DFT results

With PBE0-D3(BJ), we obtain for gaseous [B(OSiMe3)3]2 an electric dipole moment of 0.30 D, a highest occupied molecular orbital eigenvalue, ε_HOMO of -7.92 eV, a calculated E_gap (HOMO-LUMO) of 7.55 eV, a zero-point vibrational energy (ZPVE) of 1857.5 kJ/mol, a S°_298 of 1232 J/(mol K) and a strongest infrared absorption peak, harmonic wavenumber of 1390 1/cm.

Calculations on gaseous ZnH(OtBu) (name: (tert-butoxo)hydridozinc) with ωB97M-V without VV10//ωB97X-D3(BJ) yield a μ of 1.00 D.

Calculations on gaseous WCl5(AsH3) with PBE0-D3(BJ) yield an electric dipole moment of 4.58 D, a highest occupied molecular orbital eigenvalue, ε_HOMO of -6.70 eV, a calculated E_gap (HOMO-LUMO) of 2.42 eV, a zero-point vibrational energy (ZPVE) of 82.5 kJ/mol, a S°_298 of 490 J/(mol K) and a strongest infrared absorption peak, harmonic wavenumber of 353 1/cm.

Calculations on gaseous HfCp2(OMe) (name: bis(cyclopentadienyl)(methoxo)hafnium) with ωB97M-V without VV10//ωB97X-D3(BJ) yield a μ of 0.68 D.

Calculations on a pair of neutral Kr and Cs atoms in vacuum (for the lowest state found, signed by the polarity of the cesium end) with scalar-relativistic r2SCAN yield an electric dipole moment at an internuclear distance of 3.5 Å of -1.57 D and an electric dipole moment at an internuclear distance of 3.75 Å of -1.45 D.

Calculations on a pair of neutral Ne and Se atoms in vacuum (for the lowest state found, signed by the polarity of the selenium end) with scalar-relativistic r2SCAN yield an electric dipole moment at an internuclear distance of 1 Å of -4.64 D, an electric dipole moment at an internuclear distance of 1.1 Å of -4.41 D, an electric dipole moment at an internuclear distance of 1.2 Å of -4.09 D, an electric dipole moment at an internuclear distance of 1.3 Å of -3.71 D, an electric dipole moment at an internuclear distance of 1.4 Å of -3.32 D and an electric dipole moment at an internuclear distance of 1.5 Å of -2.93 D.

Calculations on a pair of neutral Mg and Pd atoms in vacuum (for the lowest state found, signed by the polarity of the palladium end) with scalar-relativistic r2SCAN yield an electric dipole moment at an internuclear distance of 1.8 Å of -1.09 D, an electric dipole moment at an internuclear distance of 2 Å of -1.25 D and an electric dipole moment at an internuclear distance of 2.2 Å of -1.30 D.

With PBE0-D3(BJ), we obtain for gaseous GaF3(NH2Me) an electric dipole moment of 6.72 D, a highest occupied molecular orbital eigenvalue, ε_HOMO of -10.06 eV, a calculated E_gap (HOMO-LUMO) of 8.98 eV, a zero-point vibrational energy (ZPVE) of 195.7 kJ/mol, a S°_298 of 386 J/(mol K) and a strongest infrared absorption peak, harmonic wavenumber of 693 1/cm.

With ωB97M-V without VV10//ωB97X-D3(BJ), we obtain for gaseous TaEt (name: ethyltantalum) a μ of 0.13 D.

Calculations on gaseous VCl3(NMe2) (name: trichloro(dimethylamido)vanadium) with ωB97M-V without VV10//ωB97X-D3(BJ) yield a μ of 4.54 D.

Calculations on gaseous GeH with PBE0-D3(BJ) yield an electric dipole moment of 0.19 D, a highest occupied molecular orbital eigenvalue, ε_HOMO of -5.31 eV, a calculated E_gap (HOMO-LUMO) of 2.12 eV, a zero-point vibrational energy (ZPVE) of 11.3 kJ/mol, a S°_298 of 206 J/(mol K) and a strongest infrared absorption peak, harmonic wavenumber of 1886 1/cm.

Calculations on gaseous PbI3 with PBE0-D3(BJ) yield an electric dipole moment of 1.62 D, a highest occupied molecular orbital eigenvalue, ε_HOMO of -7.24 eV, a calculated E_gap (HOMO-LUMO) of 1.83 eV, a zero-point vibrational energy (ZPVE) of 3.4 kJ/mol, a S°_298 of 408 J/(mol K) and a strongest infrared absorption peak, harmonic wavenumber of 159 1/cm.

Calculations on an isolated pair of neutral F and La atoms (lowest electronic state found, positive if the La end is positive) with scalar-relativistic r2SCAN yield an electric dipole moment at an internuclear distance of 0.2 Å of 5.55 D, an electric dipole moment at an internuclear distance of 0.25 Å of 4.60 D, an electric dipole moment at an internuclear distance of 0.3 Å of 2.55 D, an electric dipole moment at an internuclear distance of 0.4 Å of -0.79 D, an electric dipole moment at an internuclear distance of 0.45 Å of -0.23 D and an electric dipole moment at an internuclear distance of 0.5 Å of 0.23 D.

With ωB97X-D3(BJ), we obtain for gaseous Al(Si(OSiH3)3)(CH3CH(CH3)O)(CH3) a dipole moment μ of 0.93 D.

With scalar-relativistic r2SCAN, we obtain for an isolated pair of neutral F and Sb atoms (lowest electronic state found, positive if the Sb end is positive) an electric dipole moment at an internuclear distance of 0.5 Å of -1.67 D, an electric dipole moment at an internuclear distance of 0.6 Å of -0.62 D, an electric dipole moment at an internuclear distance of 0.7 Å of -1.27 D, an electric dipole moment at an internuclear distance of 0.8 Å of -1.90 D, an electric dipole moment at an internuclear distance of 0.9 Å of -3.32 D and an electric dipole moment at an internuclear distance of 1 Å of -3.44 D.

Calculations on gaseous Ru(CO)4(PH3) (name: tetracarbonyl(phosphine)ruthenium) with ωB97M-V without VV10//ωB97X-D3(BJ) yield a μ of 3.23 D.

Calculations on gaseous V(OEt)4 with PBE0-D3(BJ) yield an electric dipole moment of 1.73 D, a highest occupied molecular orbital eigenvalue, ε_HOMO of -6.09 eV, a calculated E_gap (HOMO-LUMO) of 4.52 eV, a zero-point vibrational energy (ZPVE) of 739.6 kJ/mol, a S°_298 of 600 J/(mol K) and a strongest infrared absorption peak, harmonic wavenumber of 1096 1/cm.

With scalar-relativistic r2SCAN, we obtain for a pair of neutral In and Tl atoms in vacuum (for the lowest state found, signed by the polarity of the thallium end) an electric dipole moment at an internuclear distance of 0.9 Å of -0.25 D, an electric dipole moment at an internuclear distance of 1 Å of 0.42 D, an electric dipole moment at an internuclear distance of 1.1 Å of 0.62 D, an electric dipole moment at an internuclear distance of 1.2 Å of -0.22 D, an electric dipole moment at an internuclear distance of 1.3 Å of -0.02 D and an electric dipole moment at an internuclear distance of 1.4 Å of 0.16 D.

Calculations on gaseous BeCl2 (name: beryllium dichloride) with ωB97M-V without VV10//ωB97X-D3(BJ) yield a μ of 0.00 D.

Calculations on a pair of neutral Li and Ti atoms in vacuum (for the lowest state found, signed by the polarity of the titanium end) with scalar-relativistic r2SCAN yield an electric dipole moment at an internuclear distance of 2.2 Å of -2.07 D.

With scalar-relativistic r2SCAN, we obtain for a pair of neutral Cd and Lu atoms in vacuum (for the lowest state found, signed by the polarity of the lutetium end) an electric dipole moment at an internuclear distance of 0.9 Å of 4.64 D, an electric dipole moment at an internuclear distance of 1 Å of 4.71 D, an electric dipole moment at an internuclear distance of 1.1 Å of 4.85 D, an electric dipole moment at an internuclear distance of 1.2 Å of 5.01 D, an electric dipole moment at an internuclear distance of 1.3 Å of 3.27 D and an electric dipole moment at an internuclear distance of 1.4 Å of 3.50 D.

Calculations on gaseous Si(NHtBu)2 (name: bis(tert-butylamido)silicon) with ωB97M-V without VV10//ωB97X-D3(BJ) yield a μ of 1.68 D.

With ωB97M-V without VV10//ωB97X-D3(BJ), we obtain for gaseous B(OMe) (name: methoxoboron) a μ of 3.97 D.

Calculations on gaseous Ta((CH3)3CNH)(N(CH3)2)3(OH) with ωB97X-D3(BJ) yield a dipole moment μ of 1.81 D.

Calculations on gaseous MoO2(SiH2F)F with ωB97X-D3(BJ) (remark: a species has a lower, rearranged form) yield a dipole moment μ of 1.37 D.

With ωB97M-V without VV10//ωB97X-D3(BJ), we obtain for gaseous RuO2I (name: iododioxoruthenium) a μ of 1.18 D.

Calculations on gaseous Al(hfac)3 (hfac: hexafluoroacetylacetonato) with PBE0-D3(BJ) yield an electric dipole moment of 0.06 D, a highest occupied molecular orbital eigenvalue, ε_HOMO of -8.38 eV, a calculated E_gap (HOMO-LUMO) of 4.88 eV, a zero-point vibrational energy (ZPVE) of 540.5 kJ/mol, a S°_298 of 923 J/(mol K) and a strongest infrared absorption peak, harmonic wavenumber of 1246 1/cm.

With ωB97M-V without VV10//ωB97X-D3(BJ), we obtain for gaseous (CF3)2CHOH (name: hexafluoroisopropanol) a μ of 0.54 D and a mean static electronic polarizability ⟨α⟩ of 7.17 Å3.

Calculations on a pair of neutral Zr and Pb atoms in vacuum (for the lowest state found, signed by the polarity of the lead end) with scalar-relativistic r2SCAN yield an electric dipole moment at an internuclear distance of 0.35 Å of -3.21 D, an electric dipole moment at an internuclear distance of 0.4 Å of -3.88 D, an electric dipole moment at an internuclear distance of 0.45 Å of -1.59 D, an electric dipole moment at an internuclear distance of 0.5 Å of -2.46 D, an electric dipole moment at an internuclear distance of 0.6 Å of -5.02 D and an electric dipole moment at an internuclear distance of 0.7 Å of -5.51 D.

With rev-vdW-DF2, we obtain for gaseous Al(tBu)3 (from the crystal with space group P21/c, 8 formula units per primitive cell, an ordered model of a disordered crystal) a dipole moment μ of 0.14 D and a mean Al-C bond length of 2.017 Å.

With ωB97X-D3(BJ), we obtain for gaseous Ir(CH3O)(CO)2 a dipole moment μ of 1.56 D.

Calculations on an isolated pair of neutral Sn and Tl atoms (lowest electronic state found, positive if the Tl end is positive) with scalar-relativistic r2SCAN yield an electric dipole moment at an internuclear distance of 2.6 Å of 1.26 D.